diffusion of the Ni vacancy along the coincidence interface of Pnma NiSi(010) with two sheets of graphene, matched at 4:21 surface cells, rotated by 12.6°, graphene strained by 2.4% and 1% by RPBE+D4 (remark: the same calculation in r2SCAN missed its lab check; an idealized interface; may depend on the cell's width) -> defect segregation energy with respect to bulk NiSi (negative = bound) -1.57 eV